{"formula": "rhombohedral Ni2Mn3O8", "sg": "R-3m", "case": "(0001) slab", "xc": "r²SCAN+U", "remark": "may be polar", "γ_surf [J/m²]": 1.32}
{"formula": "Nb4Ge2C", "sg": "Fd-3m", "case": "(110) surface", "xc": "r²SCAN", "γ_surf [J/m²]": 2.05}
{"formula": "triclinic Ba8Sr7Rh(O2)16", "sg": "P1", "case": "(11-1) slab", "xc": "r²SCAN", "γ_surf [J/m²]": 0.38}
{"formula": "orthorhombic CaNiGe", "sg": "Pnma", "xc": "r²SCAN", "DOS at E_F [per eV per atom]": 0.633}
{"formula": "triclinic Ag7CuB24O40", "sg": "P1", "xc": "r²SCANh", "V/N [Å^3/atom]": 9.2}
{"formula": "HP3-SiS2", "xc": "r²SCAN+rVV10", "elastic shear modulus [GPa]": 23, "modulus of elasticity in tension [GPa]": 56}
{"formula": "hexagonal LaMgCu2", "sg": "P63/mmc", "xc": "r²SCAN", "net magnetization [μ_B/atom]": 0.00}
{"formula": "K7Al2Sb5", "sg": "P21/m", "xc": "r²SCAN+rVV10", "density ρ [g cm⁻³]": 3.33, "decomposition energy ΔE_d (compound minus competing phases) [meV atom⁻¹]": -1, "cohesive energy E_c [eV per atom]": 2.56}
{"formula": "orthorhombic CaMgTl", "sg": "Pnma", "xc": "r²SCAN+rVV10", "net magnetization [μ_B/atom]": 0.00}
{"formula": "monoclinic BaSn3S4", "sg": "Pm", "xc": "r²SCAN+rVV10", "V/N [Å^3/atom]": 26.4}
{"formula": "alpha-P4S3", "sg": "Pnma", "xc": "an optimally tuned hybrid (PBE-based)", "computed lowest direct band gap minus fundamental band gap from the optimally tuned hybrid [eV]": 0.01, "tuned short-range exact-exchange mixing parameter [%]": 31.1, "spread of the Wannier function used for tuning [Å²]": 4.39}
{"formula": "Sn4As3", "sg": "R-3m", "xc": "r²SCAN+rVV10", "density ρ [g cm⁻³]": 6.66, "decomposition energy ΔE_d (compound minus competing phases) [meV atom⁻¹]": -7, "cohesive energy E_c [eV per atom]": 3.38, "DOS at E_F [per eV per atom]": 0.26}
{"formula": "Y2MgSe4 spinel", "case": "(311) slab", "xc": "r²SCAN+rVV10", "γ_surf [J/m²]": 0.80}
{"formula": "cubic BaIrAgH6", "sg": "F-43m", "xc": "HSE06", "computed bandgap [eV]": 4.41}
{"formula": "antifluorite Mg2Ge", "sg": "Fm-3m", "xc": "Slack's formula on r²SCAN's elastic constants", "lattice thermal conductivity at 300 K from the Slack model [W/m·K]": 48.4, "measured": "thermal conductivity = 0.1 W/(cm K) (298 K, modulated Angström method)"}
{"formula": "NiAs-type RhBi", "sg": "P63/mmc", "case": "(10-11) surface, sites: 1", "xc": "RPA, on RPBE's structures", "ΔE_H* (RPA) [eV]": -0.07}